Task: estimate the rev-vdW-DF2 result for CHC(O)CCHC adsorbed on the Ir (100) facet.
Answer: shortest bond from adsorbate C to surface Ir 1.93 Å, longest C-C bond length within the adsorbate 1.51 Å, C-H bond length within the adsorbate 1.10 Å and C-O bond length within the adsorbate 1.22 Å

Q: What does r2SCAN on HSE06 geometries give for the Be<sub>Ga</sub>–In<sub>Ga</sub> pair in wurtzite gallium(III) nitride (P6<sub>3</sub>mc) (charge 0, spin 1/2, about C1 symmetry, nucleus: N with 4 Ga at 1.95 Å, 2.99 Å from the atom with the most spin)?
A: The quadrupole coupling eQVzz/h of ¹⁴N is 0.27 MHz and the net spin on the atom (in its Voronoi cell) is 0.051 electrons.

Q: What does optB86b-vdW on r2SCAN geometries give for W impurity in hafnium diboride (HfB<sub>2</sub>) (P6/mmm) (chemical potentials bounded by the elemental phases or spontaneous vacancy formation, competing compounds not considered) (remark: not checked against measurements; may not be converged with the cell's size; this route is in doubt)?
A: The equilibrium activation energy of diffusion as an interstitial, from its most stable site (Hf-rich) is 12.93 eV and the equilibrium activation energy of diffusion as an interstitial, from its most stable site (B-rich) is 16.06 eV.

Q: What does r2SCAN+rVV10 give for the reaction P=O + H2 → P(H)-OH of one molecule with one P=O bond in B/P co-doped amorphous silica (3 B and 2 P per 14 Si, Si<sub>28</sub>B<sub>6</sub>P<sub>4</sub>O<sub>75</sub> supercell) (mean of representative bonds, n = 3) (remark: this method missed its lab check on reaction energies; the glass is a bond-switching model)?
A: The reaction energy (from the free gas and the empty glass, negative if favourable) is 0.67 eV.

Task: estimate the HSE06 on r2SCAN geometries result for an O atom (bonded to 1 In and 3 Zn; 3.29 Å from the defect) at interstitial H (charge -1; as a hydroxyl; nearest metals In at 2.6 Å, In at 2.6 Å, In at 2.6 Å, Ga at 2.7 Å and Zn at 2.9 Å) in amorphous 5:1:6 indium-gallium-zinc oxide (remark: such values missed their lab check; a learned potential made the glass; it may ionize in a larger cell; metals trap two of the electrons, and in HSE06 such forms are almost never as stable as charge +1; includes a lasting rearrangement of the glass).
Answer: quadrupole coupling C_Q of ¹⁷O 2.28 MHz

Task: estimate the LAK with a full core hole on r2SCAN geometries result for an O atom (neighbours Ga at 1.85 Å (which has 4 O), Zn at 1.94 Å (4 O), Zn at 2.00 Å (4 O)) in amorphous InGaZnO4 of low density (4.75 g/cm³) (defect-free, quenched sample 5, rearranged to a lower form, 1 eV broadening, energy scale calibrated to ZnO's measured peak) (remark: such values missed their lab check; a learned potential made the glass).
Answer: onset of the O K-edge absorption (where the cross-section reaches 0.25 Mb) 531.47 eV, centroid of the O K-edge absorption (over 528 to 548 eV) 538.44 eV, peak energy of the O K-edge absorption (1st of 3 peaks) 533.1 eV, peak energy of the O K-edge absorption (2nd of 3 peaks) 536.1 eV and peak energy of the O K-edge absorption (3rd of 3 peaks) 545.5 eV

Q: What does TASK on r2SCAN geometries give for substitutionally Ge-doped Zn<sub>2</sub>SnO<sub>4</sub> (P<sub>4122</sub>) (12.5% of Sn sites, 1.5×10²¹ cm⁻³) (neutral dopants in a periodic supercell, undoped r2SCAN lattice parameters, without SOC) (remark: not checked against measurements)?
A: The number of free carriers per dopant in the host's bands is 0.00.

Q: What does optB88-vdW//rev-vdW-DF2 give for atomic Al adsorbed on Rh(211) precovered with 5.6 Al per nm² (1.07 nm² cell) (remark: the same calculation in rev-vdW-DF2 missed its lab check on clean surfaces)?
A: The formation energy (against Al(s)) is -1.40 eV and the change in adsorption energy from the clean surface (positive if weaker) is 0.76 eV.